Q: What does r²SCAN on HSE06 geometries give for the N_Ge–In_Ge center in diamond-cubic Ge (at the measured lattice, charge -1, spin 1/2, about C3v symmetry, nucleus: Ge with 4 Ge at 2.45 to 2.48 Å, 4.21 Å from the atom with the most spin, mean of 6 alike) (remark: the cell is far too small for this state; sensitive to the k-mesh; rough, as it's sensitive to the k-mesh; the isotropic part lacks core polarization)?
A: The isotropic component of the germanium-73 hyperfine tensor is -21.6 MHz and the anisotropic ⁷³Ge hyperfine coupling constant b (A∥ = a + 2b) is -0.65 MHz.

Task: estimate the PBEsol on HSE06 geometries result for the point defect Co_i in zinc-blende Si0.5Ge0.5 (an ordered alloy, charge 0, spin 3/2, about Td symmetry, nucleus: Ge with 4 Si at 2.40 to 2.41 Å, 4.86 Å from the atom with the most spin, mean of 4 alike) (remark: not a gapped ground state in this method; the isotropic part lacks core polarization).
Answer: isotropic component of the germanium-73 hyperfine tensor -7.99 MHz and anisotropic ⁷³Ge hyperfine coupling constant b (A∥ = a + 2b) -0.12 MHz